Simulation summary

rVV10 predicts that ZrPtSSe3 (Pm, monoclinic) has a bulk modulus of 40 GPa.
MACE-MPA-0 (machine-learned potential) gives ordered CsNa0.5Li0.5ZnO2 (Cm, monoclinic) a bulk modulus of 35 GPa.
PBEsol gives Y3PdMg2 (P4/mmm, tetragonal) a bulk modulus of 55 GPa.
PBEsol gives Sr2CaMgO4 (Cmmm, orthorhombic) a bulk modulus of 99 GPa.